Calculated properties

With r²SCAN, we obtain for NaGdGeO4 (Pnma) a Ge–O nearest-neighbor distance of 1.73 Å, a Gd–O nearest-neighbor distance of 2.25 Å and a Na–O nearest-neighbor distance of 2.40 Å.
Calculations on rhombohedral Cs2Zn3PuF12 (R-3m) with r²SCAN yield a Zn–F nearest-neighbor distance of 1.97 Å, a Pu–F nearest-neighbor distance of 2.19 Å and a Cs–F nearest-neighbor distance of 3.11 Å.
Calculations on rhombohedral Mg2In3CrS8 (R-3m) with r²SCAN yield a Mg–S nearest-neighbor distance of 2.43 Å, a Cr–S nearest-neighbor distance of 2.47 Å and an In–S nearest-neighbor distance of 2.59 Å.
Calculations on cubic MoMnCo4 (F-43m) with r²SCAN yield a Co–Co nearest-neighbor distance of 2.32 Å, a Mn–Co nearest-neighbor distance of 2.74 Å and a Mo–Co nearest-neighbor distance of 2.74 Å.
With r²SCAN, we obtain for tetragonal Ba5Mg4Ag4 (I4/m) a Mg–Ag nearest-neighbor distance of 2.84 Å and a Ba–Ag nearest-neighbor distance of 3.41 Å.
With r²SCAN, we obtain for hexagonal AgVS2 (P6_3/mmc) a V–S nearest-neighbor distance of 2.36 Å and an Ag–S nearest-neighbor distance of 2.40 Å.
Calculations on K3La2TbSe6 (C2/m) with r2SCAN+rVV10 yield a Tb–Se nearest-neighbor distance of 2.91 Å, a La–Se nearest-neighbor distance of 3.01 Å and a K–Se nearest-neighbor distance of 3.28 Å.
Calculations on La8CuMn7O24 (Pm-3m) with r2SCAN+U yield a Mn–O nearest-neighbor distance of 1.90 Å, a Cu–O nearest-neighbor distance of 1.99 Å and a La–O nearest-neighbor distance of 2.72 Å.
Calculations on tetragonal Pd3Pt (I4/mmm) with r²SCAN yield a Pd–Pd nearest-neighbor distance of 2.77 Å and a Pd–Pt nearest-neighbor distance of 2.77 Å.
Calculations on triclinic BaCuCo2F8 (P-1) with r2SCAN+U yield a Cu–F nearest-neighbor distance of 1.91 Å, a Co–F nearest-neighbor distance of 1.95 Å and a Ba–F nearest-neighbor distance of 2.62 Å.
Calculations on ZrIn3 (I4/mmm) with r²SCAN yield an In–In nearest-neighbor distance of 3.06 Å and a Zr–In nearest-neighbor distance of 3.06 Å.
With r²SCAN, we obtain for orthorhombic Ca2Rh2ZnAl (Ibam) a Rh–Al nearest-neighbor distance of 2.47 Å, a Rh–Zn nearest-neighbor distance of 2.58 Å and a Ca–Rh nearest-neighbor distance of 3.02 Å.
Calculations on monoclinic Mg2PdGa (P2_1/m) with r²SCAN yield a Pd–Ga nearest-neighbor distance of 2.58 Å and a Mg–Pd nearest-neighbor distance of 2.73 Å.
With r²SCAN, we obtain for rhombohedral Zr3Ni8Al (R3m) a Ni–Ni nearest-neighbor distance of 2.39 Å, a Ni–Al nearest-neighbor distance of 2.68 Å and a Zr–Ni nearest-neighbor distance of 2.72 Å.
With r²SCAN, we obtain for monoclinic Pd6AuZn3 (P2_1/m) a Pd–Zn nearest-neighbor distance of 2.55 Å, a Pd–Pd nearest-neighbor distance of 2.69 Å and a Pd–Au nearest-neighbor distance of 2.78 Å.
With r²SCAN, we obtain for tetragonal LiRhGa5 (P4/mmm) a Rh–Ga nearest-neighbor distance of 2.54 Å, a Ga–Ga nearest-neighbor distance of 2.68 Å and a Li–Ga nearest-neighbor distance of 2.74 Å.